With r²SCAN shifted to the HSE06 gap, we obtain for SrOsO5 (Cc) a refractive index n in the crystallographic c direction at λ = 589 nm of 2.32, a RI at 589 nm (along b) of 2.57 and a n(589 nm) for E ⊥ bc of 2.64.